First-principles data

[rev-vdW-DF2] 3-layer stack of α-In2Se3-type Ga2Se3 (fourfold side down) in AbBcA BaAcB AbBcA stacking, atomic planes listed from the bottom, A/B/C for anions and a/b/c for cations (remark: not checked against measurements; rough, as the gap is nearly or fully closed): electrostatic potential step (vacuum above minus below) = -2106.6 mV, out-of-plane 2D polarization (positive upward) = -18.652 pC/m